Computed values

We ran HSE06 hybrid DFT on GaTaO4(100) surface in Pna21, No. 33 (d_slab = 8.4 Å) and found that its ionization potential is 8.24 eV.